Calculated properties

With r2SCAN, we obtain for tetragonal Cu6AgAuZn4 [#139] a formation energy of -0.1 eV per atom.
With TPSS, we obtain for wolframite-type MgMoO4 [P2/c] a formation energy of -2.3 eV per atom. Experiment gives MgMoO4 (C2/m) a formation enthalpy of -1400.8 kJ/mol (298 K).
Calculations on NaLaRuH6 [F-43m] with RPA@r2SCAN (remark: doubtful: it includes the strain energy of another functional's geometry) yield a formation energy of -0.5 eV per atom.
With r2SCAN, we obtain for rhombohedral BaPbSn2O6 [#155] a formation energy of -2.0 eV per atom.
Calculations on monoclinic Ga8Te5Se3 [#6] (19% unlike-species pairs, Pm ordering) with r2SCAN+D3(BJ) yield a formation energy of -0.5 eV per atom.
With WC, we obtain for Au2CdGeS4 [Pmn21] (remark: doubtful: it includes the strain energy of another functional's geometry) a formation energy of -0.2 eV per atom.
Calculations on tetragonal Cs5AgO2Te [#123] with MACE-MPA-0 (machine-learned potential) yield a formation energy of -1.0 eV per atom.
With HSE06, we obtain for orthorhombic Ti5Fe [#65] a formation energy of 0.1 eV per atom.
Calculations on Sc2S2Se [R-3m] with rev-vdW-DF2 yield a formation energy of -1.9 eV per atom.
With PET-OMat-S (machine-learned potential), we obtain for tetragonal YLu5Ru4Ni2 [#139] a formation energy of -0.5 eV per atom.
With r2SCAN, we obtain for GaAl2C [P63/mmc] a formation energy of -0.1 eV per atom.
Calculations on orthorhombic BiSbSTe2 [#44] with HSE06 (remark: doubtful: it includes the strain energy of another functional's geometry) yield a formation energy of 0.1 eV per atom.
With TM, we obtain for monoclinic Zr6Si2BC [#12] (remark: doubtful: it includes the strain energy of another functional's geometry) a formation energy of -0.8 eV per atom.
With PBEsol, we obtain for orthorhombic Zr2PtNiSi4 [#36] (100% unlike-species pairs, Cmc21 ordering) a formation energy of -0.6 eV per atom.
Calculations on cubic Cu3Li [#221] with SevenNet-0 (machine-learned potential) yield a formation energy of 0.0 eV per atom.
Calculations on HfZrCo2Zn2 [Amm2] with r2SCAN yield a formation energy of -0.3 eV per atom.
With optB88-vdW, we obtain for tetragonal ZrTaTi2V2Ru2 [#115] (remark: doubtful: it includes the strain energy of another functional's geometry) a formation energy of -0.3 eV per atom.
With r2SCAN+D3(BJ), we obtain for monoclinic TaW2ReS8 [#8] a formation energy of -0.9 eV per atom.
Calculations on trigonal Hf6CN2 [#162] with r2SCAN yield a formation energy of -1.2 eV per atom.
With r2SCAN, we obtain for trigonal Ga3Al3As2Sb4 [#156] a formation energy of -0.3 eV per atom.
With r2SCAN, we obtain for RuNi2Si2 [I4/mmm] a formation energy of -0.2 eV per atom.
Calculations on CsZrI3 [P63/mmc] with LDA (remark: doubtful: it includes the strain energy of another functional's geometry) yield a formation energy of -1.6 eV per atom.
Calculations on famatinite-type In3GaAs4 [#121] with AM05 (remark: doubtful: it includes the strain energy of another functional's geometry) yield a formation energy of -0.3 eV per atom.
With HSE06, we obtain for tetragonal CaCoNiSn2 [#119] (remark: doubtful: it includes the strain energy of another functional's geometry) a formation energy of -0.3 eV per atom.